Calculated properties

formula	space group	case	theory	remark	Zr 3d binding energy shift relative to defect-free bulk in the initial-state approximation (single atom 2.9 Å from the defect centre) [eV]
HfZrO4	Pc	F on O's site next to La on Zr's site, polar orthorhombic phase, Hf and Zr in alternate (001) planes, charge 0, on the O site with 2 Zr at 2.04 to 2.16 Å and 1 Hf at 2.13 Å	r2SCAN	such values missed their lab check, which had only other elements	0.19